formula	case	method	remark	result
Cu2O(100) with a bridging OH density of 5.6 nm⁻², as a model of the native oxide on Cu	HfCl4 adsorbed on a full inhibitor layer of acetylacetone (enol) (bound by Hacac + OH* → C5H7O2* + H2O; 2.8 per nm²), less one molecule per cell,, 1.43 nm² cell	transition-state theory on optB88-vdW//r2SCAN+rVV10	not checked against measurements; with estimated vibrations	Arrhenius activation energy of molecular desorption (250 °C) 1.87 eV; log10 of the rate constant of molecular desorption in s⁻¹ (150 °C) -5.2; log10 of the rate constant of molecular desorption in s⁻¹ (250 °C) -0.9; log10 of the rate constant of molecular desorption in s⁻¹ (350 °C) 2.0
bare Ru(0001) slab	bis(ethylcyclopentadienyl)ruthenium adsorbed on a full inhibitor layer of imidazole (bound by imidazole → C3H3N2* + ½ H2; 4.4 per nm²), less one molecule per cell,, 1.57 nm² cell	transition-state theory on r2SCAN+rVV10	not checked against measurements; with estimated vibrations	Arrhenius activation energy of molecular desorption (250 °C) 0.94 eV; log10 of the prefactor of molecular desorption in s⁻¹ (250 °C) 18.2; log10 of the rate constant of molecular desorption in s⁻¹ (150 °C) 7.0; log10 of the rate constant of molecular desorption in s⁻¹ (250 °C) 9.2; log10 of the rate constant of molecular desorption in s⁻¹ (350 °C) 10.6